{"formula": "MgAgAs-type PdErSb", "xc": "LDA+U", "V/N [Å^3/atom]": 22.0}
{"formula": "AlNaS2", "sg": "C2/c", "case": "same cell size and shape as InAlS2", "xc": "MACE-MPA-0 (machine-learned potential)", "remark": "without LO-TO splitting", "maximum zone-center phonon frequency (no LO-TO splitting) [cm⁻¹]": 466}
{"formula": "HgGaSe", "sg": "P-6m2", "xc": "MACE-MPA-0 (machine-learned potential)", "formation energy [eV/atom]": -0.36}
{"formula": "Zr4SiSn", "sg": "I422", "xc": "DFT-r2SCAN", "density of electronic states g(E) within roughly 0.2 eV on either side of the Fermi level [states/eV per atom]": 0.428, "direction-averaged ω_p [eV]": 3.256, "basal-plane Drude plasma energy ħω_p [eV]": 2.697, "unscreened plasma frequency along c [eV]": 4.155, "(ρλ)_avg over directions [10⁻¹⁶ Ω m²]": 22.32, "ρ_0λ within the basal plane [10⁻¹⁶ Ω m²]": 29.88}
{"formula": "Sr4SbPBr2", "sg": "I-4m2", "xc": "WC", "remark": "doubtful: it includes the strain energy of another functional's geometry", "ΔE_mix vs. I41/amd Sr2SbBr and I41/amd Sr2PBr [meV/atom]": 13.22}
{"formula": "Ga3Mg", "sg": "Pm-3m", "xc": "DFT-r2SCAN", "remark": "without LO-TO splitting", "maximum zone-center phonon frequency (no LO-TO splitting) [cm⁻¹]": 232}
{"formula": "AlRuSr2O6", "sg": "Fm-3m", "case": "+1% (001) biaxial strain", "xc": "MACE-MPA-0 (machine-learned potential)", "remark": "not the ground state", "V/N [Å^3/atom]": 11.9}
{"formula": "tetragonal silicon(IV) sulfide", "sg": "I-42d", "xc": "DFT-PBEsol", "lowest q = 0 optical phonon frequency ν_opt (minus sign if imaginary) [cm⁻¹]": 115.6, "Tr(κ_L)/3 at 300 K [W/mK]": 10.59, "lattice contribution to the thermal conductivity normal to the c axis at 300 K [W/mK]": 9.495, "c-axis component of the lattice thermal conductivity tensor at 300 K [W/mK]": 12.78, "orientation-averaged phonon thermal conductivity at 300 K for isotopically pure material [W/mK]": 10.76}